Calculated properties

HSE06 on r2SCAN geometries predicts that interstitial F at the Frank partial of interstitial type in Si in Fd-3m (Burgers vector 1/3⟨111⟩, line along ⟨110⟩, fault plane (111), core structure: 5/7 ring, with every atom fourfold, one defect per 15.4 Å of line) (remark: the same calculation in r2SCAN missed its lab check) has a defect–dislocation binding energy at EF = EV + 0.19 eV, positive for attraction of 1.18 eV and a defect–dislocation binding energy at EF = EV + 0.8 eV, positive for attraction of 1.18 eV. dielectric-dependent r2SCAN hybrid on r2SCAN geometries gives Fe_Ga substitutional defect at a 90° Shockley partial with Ga core in GaAs in F4̄3m, no. 216 (Burgers vector 1/6⟨112⟩, line along ⟨110⟩, glide plane (111), core structure: glide set, with the double-period reconstruction, one defect per 16.0 Å of line) (remark: the same calculation in r2SCAN missed its lab check in Si; includes the potential of a charged line, which depends on the cell) a defect–dislocation interaction energy at defect charge q = -1, with attraction counted as positive of 0.11 eV. DFT-r2SCAN predicts that Ga substituting for Si at the 90° Si-core basal Shockley partial in SiC in P6₃mc, no. 186 (4H polytype, Burgers vector 1/3⟨1-100⟩, line along ⟨11-20⟩, glide plane (0001), core structure: glide set, with the double-period reconstruction, one defect per 12.3 Å of line) (remark: this method missed its lab check in Si) has a defect–dislocation binding energy at EF = EV + 0.48 eV, positive for attraction of 1.52 eV and a defect–dislocation binding energy at EF = EV + 2.4 eV, positive for attraction of 0.54 eV.